Simulation summary

[rMS-RPBEl] Cl5 Cs2 Ni1 in P4/mmm, No. 123: net magnetic moment μ = 0.00 μB per atom
[PBEsol] Ruddlesden-Popper Sr2TiO4 in I4/mmm, +0.5% biaxial strain in the (001) plane (remark: doubtful): average electron effective mass = 0.60 mₑ
[MS-PBEl] AlIn2N2P in Imm2: V/N = 16.9 Å3/atom
[LDA] Pb1 Te5 Zn4 in R-3m, No. 166 (remark: doubtful): electronic DOS in a window of about ±0.2 eV centered on the Fermi energy = 0.303 states/eV per atom